{"formula": "α-cristobalite SiO2(101) surface with 4.9 single silanol groups per nm²", "case": "band of the antisymmetric C-H stretch of CH3 bonded to N (the lower in wavenumber of 2 such; 6 modes per cell) at the reacting site after the step O-Mo(NMe2)3* → O-MoH(NMe2)2* + MeN=CH2 (earlier: Mo(NMe2)4 binds at O-H and loses NMe2 as HNMe2), A_cell = 1.6 nm²", "xc": "r2SCAN+rVV10", "remark": "not checked against measurements; the product may have lower forms", "IIR per cell (E ⊥ surface) [km/mol]": 33}
{"formula": "β-Si3N4(0001) with 6.0 NH2 and 6.0 NH per nm²", "case": "band of the bend of CH bonded to two C and Ru (mixed with the C-C stretch of CH bonded to two C and Ru; the highest in wavenumber of 4 such; 2 modes per cell) at the reacting site after the step N-H* + RuCp2 → N-Ru(C5H5)* + CpH, 1.5 nm² cell", "xc": "r2SCAN+rVV10", "remark": "not checked against measurements; the product may have lower forms", "IIR per cell (E ⊥ surface) [km/mol]": 0.7}
{"formula": "hydroxyl-terminated monoclinic HfO2(-111) with 2.3 terminal and 2.3 bridged OH per nm²", "case": "band of the Hf-O stretch of OH bonded to two Hf (the lower in wavenumber of 2 such; one mode per cell) at the reacting site after the step O-H* + HfCl4 → O-HfCl3* + HCl, A_cell = 1.3 nm²", "xc": "PBEsol", "remark": "not checked against measurements; the product may have lower forms; less sure, as it couples to atoms that were held", "IIR per cell (E ⊥ surface) [km/mol]": 2.5}
{"formula": "amorphous InGaZnO4 slab bearing 6.9 OH per square nanometer of surface", "case": "band of the bend of OH bonded to two Zn (mixed with the twist of SiH2 bonded to two O; torsion of OH bonded to Si; the higher in wavenumber of 2 such; one mode per cell) at the reacting site after the step O-SiH3* + H2O → O-SiH2(OH)* + H2 (earlier: SiH3(NiPr2) binds at O-H and loses NiPr2 as HNiPr2), A_cell = 1.2 nm²", "xc": "PBEsol", "remark": "not checked against measurements; one small patch, and a learned potential made the glass; the product may have lower forms", "IIR per cell (E ⊥ surface) [km/mol]": 12}
{"formula": "Si(100)-(2×1) with the dangling bond of each dimer atom saturated by H", "case": "band of the rock of CH3 bonded to N (mixed with the antisymmetric N-C stretch of CH3 bonded to N; the 3rd highest in wavenumber of 3 such; 2 modes per cell) at the reacting site after the step Si-H* + Mo(NtBu)2(NMe2)2 → Si-Mo(NtBu)2(NMe2)* + HNMe2, A_cell = 1.2 nm²", "xc": "r2SCAN+rVV10", "remark": "not checked against measurements; the product may have lower forms", "IIR per cell (E ⊥ surface) [km/mol]": 0.0}
{"formula": "bare Ru(0001) surface", "case": "band of the symmetric Ru-O stretch of O bonded to three Ru (the higher in wavenumber of 2 such; one mode per cell) at the reacting site after the step RuO4 → RuO3* + O*, A_cell = 1.0 nm²", "xc": "PBEsol", "remark": "not checked against measurements; the product may have lower forms", "IIR per cell (E ⊥ surface) [km/mol]": 1.4}
{"formula": "bare Mo(110) surface", "case": "band of the W-F stretch of F bonded to Mo and W (2 modes per cell) at the reacting site after the step WF6 → WF5* + F*, A_cell = 1.1 nm²", "xc": "r2SCAN+rVV10", "remark": "not checked against measurements; the product may have lower forms", "IIR per cell (E ⊥ surface) [km/mol]": 4.5}
{"formula": "amorphous Al2O3 with 7.2 OH per nm²", "case": "band of the bend of OH bonded to two Al (the highest in wavenumber of 4 such; one mode per cell) at the reacting site after the step O-H* + HfCl4 → O-HfCl3* + HCl, 1.1 nm² cell", "xc": "PBEsol", "remark": "not checked against measurements; one small patch, and a learned potential made the glass; other bonds also changed, which the equation doesn't show; the product may have lower forms", "IIR per cell (E ⊥ surface) [km/mol]": 4.1}